formula, system, functional, remark, result
a shorted capacitor of tetragonal (P42/nmc) Hf0.5Zr0.5O2 (100) between Ru(0001) electrodes, "8 cation planes thick, ordered alloy, clamped to the polar phase's lattice, pseudocubic indices, fourfold axis in the plane along the polar phase's long axis, hcp Ru strained to fit the film, abrupt single-domain model, at the wider of its two interfaces", r²SCAN+rVV10, not checked against measurements; the electrode is strained by up to 5.9%; the film reconstructed here, "distance between the film's outermost cation plane and the first electrode plane 2.82 Å; buckling Δz of the first electrode plane 0.14 Å; net charge of the nearer electrode half by Bader partitioning, normalised to interface area 0.55 e/nm²; average net Bader charge of the outermost O in the film -1.21 e; height of the film's outermost O atom relative to its last cation plane 1.30 Å"
V(111)/w-AlN(0001)/V(111) capacitor in short circuit, "8 cation planes thick, bcc V strained to fit the film, abrupt single-domain model, at the interface that the polarization points away from", r²SCAN+rVV10, not checked against measurements; an electrode reconstructed, "distance between the film's outermost cation plane and the first electrode plane 2.29 Å; buckling Δz of the first electrode plane 0.33 Å; net charge of the nearer electrode half by Bader partitioning, normalised to interface area 4.53 e/nm²; average net Bader charge of the outermost N in the film -2.22 e; height of the film's outermost N atom relative to its last cation plane 0.68 Å"
slab of hexagonal wurtzite Ga0.67Sc0.33N(0001) in contact on both sides with the Ti-terminated surface of short-circuited TiB2(0001) electrodes, "8 cation planes thick, ordered alloy with zigzag chains of the rarer cation, AlB2-type TiB2 strained to fit the film, single domain, at the interface that the polarization points away from", r²SCAN+rVV10, not checked against measurements; the electrode is strained by up to 5.3%; an interface reacted, "distance between the film's outermost cation plane and the first electrode plane 2.44 Å; buckling Δz of the first electrode plane 0.07 Å; net charge of the nearer electrode half by Bader partitioning, normalised to interface area 10.22 e/nm²; average net Bader charge of the outermost N in the film -1.68 e; height of the film's outermost N atom relative to its last cation plane 1.17 Å"
short-circuited Mo(110)/Pca2_1-HfO2(001)/Mo(110) heterostructure, "10 cation planes thick, bcc Mo strained to fit the film, abrupt single-domain model, polarization counted from cubic fluorite, at the interface that the polarization points away from", r²SCAN+rVV10, not checked against measurements, "distance between the film's outermost cation plane and the first electrode plane 2.79 Å; buckling Δz of the first electrode plane 0.27 Å; net charge of the nearer electrode half by Bader partitioning, normalised to interface area 3.14 e/nm²; average net Bader charge of the outermost O in the film -1.24 e; height of the film's outermost O atom relative to its last cation plane 1.48 Å"
a shorted capacitor of wurtzite Al0.67Sc0.33N (0001) between Mo(110) electrodes, "8 cation planes thick, ordered alloy with zigzag chains of the rarer cation, bcc Mo strained to fit the film, abrupt single-domain model, with Hf in place of all the outermost cations at its top interface, polarized away from the top interface, at the interface that the polarization points away from", r²SCAN+rVV10, not checked against measurements, "distance between the film's outermost cation plane and the first electrode plane 2.69 Å; buckling Δz of the first electrode plane 0.29 Å; net charge of the nearer electrode half by Bader partitioning, normalised to interface area 2.29 e/nm²; average net Bader charge of the outermost N in the film -1.65 e; height of the film's outermost N atom relative to its last cation plane 1.25 Å"
a shorted capacitor of tetragonal (P4mm) BaTiO3 (001) on SrO-ended SrRuO3(001) and under TiN(001), "17 cation planes thick, ending in TiO2, cubic perovskite SrRuO3 and rock-salt TiN strained to fit the film, abrupt single-domain model, polarized away from the top interface, at the interface that the polarization points away from", r²SCAN+rVV10, not checked against measurements; the top electrode is strained by up to 6.1%, "distance between the film's outermost cation plane and the first electrode plane 2.21 Å; buckling Δz of the first electrode plane 0.23 Å; net charge of the nearer electrode half by Bader partitioning, normalised to interface area 2.46 e/nm²; average net Bader charge of the outermost O in the film -1.28 e; height of the film's outermost O atom relative to its last cation plane 0.17 Å"
a shorted capacitor of wurtzite ZnO (0001) between N-ended HfN(111) electrodes, "8 cation planes thick, rock-salt HfN strained to fit the film, abrupt single-domain model, at the interface that the polarization points toward", r²SCAN+rVV10, not checked against measurements; an electrode reconstructed, "distance between the film's outermost cation plane and the first electrode plane 2.01 Å; buckling Δz of the first electrode plane 0.00 Å; net charge of the nearer electrode half by Bader partitioning, normalised to interface area -2.72 e/nm²; average net Bader charge of the outermost O in the film -1.26 e; height of the film's outermost O atom relative to its last cation plane -0.66 Å"
a shorted capacitor of polar (Pca21) ZrO2 (001) between Mo(110) electrodes, "10 cation planes thick, bcc Mo strained to fit the film, abrupt single-domain model, polarization counted from cubic fluorite, at the interface that the polarization points away from", r²SCAN+rVV10, not checked against measurements, "distance between the film's outermost cation plane and the first electrode plane 2.79 Å; buckling Δz of the first electrode plane 0.28 Å; net charge of the nearer electrode half by Bader partitioning, normalised to interface area 3.08 e/nm²; average net Bader charge of the outermost O in the film -1.25 e; height of the film's outermost O atom relative to its last cation plane 1.50 Å"
a shorted capacitor of wurtzite ZnO (0001) between Ti(0001) electrodes, "8 cation planes thick, hcp Ti strained to fit the film, single domain, at the interface that the polarization points toward", r²SCAN+rVV10, not checked against measurements; an electrode reconstructed; an interface reacted; the film reconstructed here, "distance between the film's outermost cation plane and the first electrode plane 2.77 Å; buckling Δz of the first electrode plane 1.87 Å; net charge of the nearer electrode half by Bader partitioning, normalised to interface area 17.78 e/nm²; average net Bader charge of the outermost O in the film -1.39 e; height of the film's outermost O atom relative to its last cation plane 2.94 Å"
polar orthorhombic Hf0.5Zr0.5O2(001) thin film (space group Pca2_1) with niobium (001) top and bottom electrodes shorted together, "8 cation planes thick, ordered alloy, bcc Nb strained to fit the film, abrupt single-domain model, polarization counted from cubic fluorite, at the interface that the polarization points toward", r²SCAN+rVV10, not checked against measurements, "distance between the film's outermost cation plane and the first electrode plane 2.36 Å; buckling Δz of the first electrode plane 0.14 Å; net charge of the nearer electrode half by Bader partitioning, normalised to interface area 2.23 e/nm²; average net Bader charge of the outermost O in the film -1.35 e; height of the film's outermost O atom relative to its last cation plane 0.91 Å"
"FE BaTiO3 (tetragonal, P4mm, (001) orientation) between the O-terminated (110) faces of two IrO2 electrodes shorted together", "11 cation planes thick, ending in TiO2, rutile IrO2 strained to fit the film, abrupt single-domain model, polarity named as it started, at the interface that the polarization points away from", r²SCAN+rVV10, "not checked against measurements; the film didn't stay uniform, so its phase and any polarization are only the starting ones", "distance between the film's outermost cation plane and the first electrode plane 1.77 Å; buckling Δz of the first electrode plane 0.02 Å; net charge of the nearer electrode half by Bader partitioning, normalised to interface area -0.16 e/nm²; average net Bader charge of the outermost O in the film -1.12 e; height of the film's outermost O atom relative to its last cation plane 0.97 Å"
short-circuited Pt(001)/BaTiO3(001)/Pt(001) capacitor with a tetragonal P4mm film, "17 cation planes thick, ending in TiO2, fcc Pt strained to fit the film, abrupt single-domain model, with Nb in place of all the outermost cations at its top interface, polarized toward the top interface, reached by spontaneous reversal from the opposite polarity, at the interface that the polarization points toward", r²SCAN+rVV10, not checked against measurements, "distance between the film's outermost cation plane and the first electrode plane 2.49 Å; buckling Δz of the first electrode plane 0.16 Å; net charge of the nearer electrode half by Bader partitioning, normalised to interface area -2.64 e/nm²; average net Bader charge of the outermost O in the film -1.23 e; height of the film's outermost O atom relative to its last cation plane -0.37 Å"
short-circuited Mo(110)/Pca2_1-Hf0.5Zr0.5O2(001)/Mo(110) heterostructure, "8 cation planes thick, ordered alloy, bcc Mo strained to fit the film, abrupt single-domain model, polarization counted from cubic fluorite, with Mo in place of all the outermost cations and 1 O added for each outermost cation at its top interface, polarized toward the top interface, at the interface that the polarization points toward", r²SCAN+rVV10, not checked against measurements; the film reconstructed here, "distance between the film's outermost cation plane and the first electrode plane 2.68 Å; buckling Δz of the first electrode plane 0.33 Å; net charge of the nearer electrode half by Bader partitioning, normalised to interface area 7.21 e/nm²; average net Bader charge of the outermost O in the film -1.03 e; height of the film's outermost O atom relative to its last cation plane 1.51 Å"
(0001)-oriented wurtzite-type Al0.75Y0.25N between Zr(0001) electrodes at zero bias, "8 cation planes thick, ordered alloy with zigzag chains of the rarer cation, hcp Zr strained to fit the film, single domain, at the interface that the polarization points toward", r²SCAN+rVV10, not checked against measurements; an interface reacted, "distance between the film's outermost cation plane and the first electrode plane 2.51 Å; buckling Δz of the first electrode plane 0.42 Å; net charge of the nearer electrode half by Bader partitioning, normalised to interface area 2.14 e/nm²; average net Bader charge of the outermost N in the film -2.29 e; height of the film's outermost N atom relative to its last cation plane -0.03 Å"
a shorted capacitor of tetragonal (P4mm) PbTiO3 (001) between Cu(001) electrodes, "16 cation planes thick, ending in TiO2 below and PbO above, fcc Cu strained to fit the film, abrupt single-domain model, polarized toward the top interface, at the interface that the polarization points toward", r²SCAN+rVV10, not checked against measurements; the electrode is strained by up to 8.7%, "distance between the film's outermost cation plane and the first electrode plane 2.48 Å; buckling Δz of the first electrode plane 0.19 Å; net charge of the nearer electrode half by Bader partitioning, normalised to interface area -0.82 e/nm²; average net Bader charge of the outermost O in the film -1.18 e; height of the film's outermost O atom relative to its last cation plane -0.39 Å"
short-circuited capacitor of tetragonal P4mm PbTiO3 (001) between a SrO-terminated SrRuO3(001) bottom electrode and an Ag(001) top electrode, "17 cation planes thick, ending in TiO2, cubic perovskite SrRuO3 and fcc Ag strained to fit the film, abrupt single-domain model, polarized away from the top interface, at the interface that the polarization points toward", r²SCAN+rVV10, not checked against measurements; the top electrode is strained by up to 5.0%, "distance between the film's outermost cation plane and the first electrode plane 1.94 Å; buckling Δz of the first electrode plane 0.27 Å; net charge of the nearer electrode half by Bader partitioning, normalised to interface area -0.22 e/nm²; average net Bader charge of the outermost O in the film -1.29 e; height of the film's outermost O atom relative to its last cation plane -0.18 Å"